Calculated properties

With r2SCAN+rVV10, we obtain for In2GeSe2 (Pnma) a formation energy of -0.5 eV/atom.

Calculations on trigonal Tc2Ag2Zn (P-3m1, No. 164) (ISPIN = 1) with DFT (r2SCAN) yield a formation energy of 0.0 eV/atom.

With DFT (r2SCAN), we obtain for tetragonal Co2Pd3 (I4/mmm, No. 139) a formation energy of 0.0 eV/atom.

Calculations on monoclinic NbNi3Se5 (C2/m, No. 12) with r2SCAN+rVV10 yield a formation energy of -0.5 eV/atom.

With r2SCAN+rVV10, we obtain for monoclinic Co2Au2Se5 (Pm, No. 6) a formation energy of -0.2 eV/atom.

With DFT (r2SCAN), we obtain for monoclinic IrCuSi2 (P21/m, No. 11) a formation energy of -0.4 eV/atom.

With r2SCAN+rVV10, we obtain for hexagonal Ca5Bi3 (P63/mcm, No. 193) a formation energy of -1.0 eV/atom.

Calculations on hexagonal Ti3Ta3Mn6Ge5Si (P-62m, No. 189) with DFT (r2SCAN) yield a formation energy of -0.5 eV/atom.